HSE06 hybrid DFT predicts that tin-site antimony (site 2 of 3) in La<sub>2</sub>PdCu<sub>3</sub>Sn<sub>4</sub> (No. 21) (1 in 12) has an energy of substitution of -0.1 eV.

BLYP gives neutral interstitial tellurium in HfPtPd<sub>2</sub>Te<sub>8</sub> (No. 156) (36-atom cell) a D(E) averaged from about 0.4 eV below to about 0.4 eV above E<sub>F</sub> of 0.424 states/eV per atom.

r2SCAN meta-GGA predicts that PtPd<sub>5</sub> (No. 12) has a smallest interatomic separation of 2.746 angstrom.

MACE-MPA-0 (machine-learned potential) gives a (110)-oriented BaSr<sub>2</sub>CrF<sub>8</sub> surface (No. 2) (10.6 Å film) a surface formation energy of 0.3 J/m².

PET-MAD-S 1.6 (machine-learned potential) gives VHf<sub>3</sub>NbC<sub>5</sub> (No. 44) an E<sub>form</sub> of -0.9 eV per atom.

MACE-MPA-0 (machine-learned potential) predicts that Al5GaPAs2Sb3 (Cm) has a volume of 26 Å3/atom.

HSE06 hybrid DFT gives Zn substituting for In in LaIn2Sn (P4/mmm) (1 in 16) a D(E) averaged from about 0.4 eV below to about 0.4 eV above E<sub>F</sub> of 0.421 states/eV per atom.

r2SCAN+D4+SOC predicts that BaSrBiAt (No. 160) (remark: doubtful: it includes the strain energy of another functional's geometry) has an E<sub>form</sub> of -1.4 eV per atom.

GGA-PBEsol gives a (001)-oriented Y<sub>3</sub>Sc<sub>2</sub> surface (No. 15) (8.3 Å film) a surface formation energy of 1.3 J/m².

HSE06 hybrid DFT gives Ge<sub>2</sub>SnSi<sub>3</sub>C<sub>6</sub> (No. 1) (remark: doubtful: it includes the strain energy of another functional's geometry) a mixing energy relative to GeSi<sub>2</sub>C<sub>3</sub> and GeSn<sub>2</sub>C<sub>3</sub> in the Cm structure of 65.37 meV atom⁻¹.

r2SCAN meta-GGA predicts that tantalum-site tungsten in Ta<sub>3</sub>Fe (No. 223) (1 in 24) has a unit-cell edge length a of 5.041 angstrom, a ⟨d⟩ from the doped site to its 14 NNs of 2.915 angstrom and a volumetric strain based on volume per atom of -0.374 %.

HISS gives a (001)-oriented ScAsSe surface (No. 62) (4.5 Å film) an ionization potential of 6.1 eV.